LaZn₂In [Cmcm] was studied in PBEsol, where its volume equals 21.5 Å³ per atom.
Within HSE06, MgAlInGeO6 [R3] is found to have a mean electron mass of 0.32 electron masses.
Within HSE06, Ca₄Sn₂S₃O₅ [Pm] (biaxial ε_∥ = +0.5%, (001) plane) is found to have a volume of 17.6 Å³ per atom.
Within HSE06, ilmenite CdSnO₃ [R3̄] (uniaxial strain ∥ [11̄00]: -2.4%) is found to have a theoretical band gap of 2.86 eV. In the lab, unstrained CdSnO3 (ilmenite, R-3) shows a band gap of 3.07 eV.